{"formula": "monoclinic PtRbAs", "sg": "P2_1/c", "xc": "DFT-r2SCAN", "volume per atom [Å^3/atom]": 28.1}
{"formula": "Tl2AlCrF6", "sg": "I4/mmm", "xc": "r2SCAN+U", "calculated direct gap Eg^dir [eV]": 1.18}